Computed values

- SrNi2Ir (space group R-3m): r²SCAN field gradient Vzz (Sr) -10.1 ×10²¹ V/m², field gradient's asymmetry (Sr) 0.00, quadrupole coupling size (Sr) 74.6 MHz, highest NQR line (Sr) 12.4 MHz, field gradient Vzz (Ni) -0.82 ×10²¹ V/m², field gradient's asymmetry (Ni) 0.00
- Ba-Pd-Au compound Ba$_3$Pd$_2$Au$_4$ (space group C2/m): r²SCAN field gradient Vzz (Pd) 8.91 ×10²¹ V/m², field gradient's asymmetry (Pd) 0.04, quadrupole coupling size (Pd) 142 MHz, highest NQR line (Pd) 42.6 MHz
- cesium arsenate (space group Pnma): r²SCAN field gradient Vzz (As) -1.10 ×10²¹ V/m², field gradient's asymmetry (As) 0.87, quadrupole coupling size (As) 8.31 MHz, highest NQR line (As) 4.65 MHz
- CaHf(AsO$_4$)$_2$ (space group C2/m): r²SCAN field gradient Vzz (Ca) -3.97 ×10²¹ V/m², field gradient's asymmetry (Ca) 0.84, quadrupole coupling size (Ca) 3.92 MHz, highest NQR line (Ca) 0.777 MHz, field gradient Vzz (Hf) -19.1 ×10²¹ V/m², field gradient's asymmetry (Hf) 0.36